First-principles data

At the PET-MAD-S 1.6 (machine-learned potential) level, ordered Zr0.5Ti0.5N (P-3m1) shows a formation energy of -1.94 eV/atom.
At the PET-OMAD-S (machine-learned potential) level, Sr3Al2Ge4 (C2/m) shows a formation energy of -0.54 eV/atom.
At the r2SCAN+rVV10 level, Ra2YMoO6 (Fm-3m) (remark: doubtful: it includes the strain energy of another functional's geometry) shows a formation energy of -3.09 eV/atom.
According to LDA, Ti2Pd2GaSb (I-42d) (remark: doubtful: it includes the strain energy of another functional's geometry) has a formation energy of -0.60 eV/atom.
At the r2SCAN+rVV10+SOC level, Hf2SnSSe5 (Cm) (remark: doubtful: it includes the strain energy of another functional's geometry) shows a formation energy of -1.16 eV/atom.
According to BEEF-vdW, BaSrIr2O6 (P3m1) has a formation energy of -1.65 eV/atom.
According to r2SCAN+rVV10+SOC, Hf3Zr3GaBi2 (P-62m) (remark: doubtful: it includes the strain energy of another functional's geometry) has a formation energy of -0.49 eV/atom.
According to SevenNet-0 (machine-learned potential), BaAg2BSe4 (I-42m) has a formation energy of -0.65 eV/atom.
At the r²SCAN level, Ca4CdHg3Ge4 (I-42m) shows a formation energy of -0.44 eV/atom.
At the MACE-MPA-0 (machine-learned potential) level, HfTiAu10Zn8 (I4/mmm) shows a formation energy of -0.27 eV/atom.
At the MACE-MPA-0 (machine-learned potential) level, Na2Sc2Ti3SnO12 (R3) shows a formation energy of -2.90 eV/atom.
At the r2SCAN+SOC level, Mg3Pd2Ag3 (P-62m) (remark: doubtful: it includes the strain energy of another functional's geometry) shows a formation energy of -0.35 eV/atom.
At the PBEsol level, Hf4Fe4Ir2Rh2Al3In (Fmm2) shows a formation energy of -0.65 eV/atom.
At the PET-OMat-S (machine-learned potential) level, Hf2ZrNi2Si3 (C2/m) shows a formation energy of -0.89 eV/atom.
According to vdW-DF2, LaRuPdSi2 (I-4m2) (remark: doubtful: it includes the strain energy of another functional's geometry) has a formation energy of -0.59 eV/atom.
According to SCAN, AcOH (F-43m) (remark: doubtful: it includes the strain energy of another functional's geometry) has a formation energy of -2.39 eV/atom.